DFT results

optB88-vdW//rev-vdW-DF2 run on Al(CH2CHCH2)I2 on Al-terminated Ni2Al3(10-11) (remark: the same calculation in rev-vdW-DF2 missed its lab check on binding energies) finished: harmonic free energy of adsorption at 10 Pa (200 °C) = -1.85 eV, harmonic free energy of adsorption at 10 Pa (300 °C) = -1.53 eV, harmonic free energy of adsorption at 10 Pa (400 °C) = -1.22 eV
optB88-vdW//rev-vdW-DF2 run on CH3NH2 adsorbed on Al-terminated D023-ZrAl3(110) (remark: the same calculation in rev-vdW-DF2 missed its lab check on binding energies) finished: harmonic free energy of adsorption at 10 Pa (200 °C) = 0.10 eV, harmonic free energy of adsorption at 10 Pa (300 °C) = 0.34 eV, harmonic free energy of adsorption at 10 Pa (400 °C) = 0.58 eV
RPBE//rev-vdW-DF2 run on surface-bound Al(CH3CH(CH2)CH3)2Cl on NiAl(100) with aluminum termination (remark: the same calculation in rev-vdW-DF2 missed its lab check on binding energies) finished: harmonic free energy of adsorption at 10 Pa (200 °C) = 0.67 eV, harmonic free energy of adsorption at 10 Pa (300 °C) = 0.96 eV, harmonic free energy of adsorption at 10 Pa (400 °C) = 1.26 eV
rev-vdW-DF2 run on cyclopentadiene adsorbed on Rh(100) (remark: this method missed its lab check on binding energies) finished: harmonic free energy of adsorption at 10 Pa (200 °C) = -1.32 eV, harmonic free energy of adsorption at 10 Pa (300 °C) = -1.04 eV, harmonic free energy of adsorption at 10 Pa (400 °C) = -0.77 eV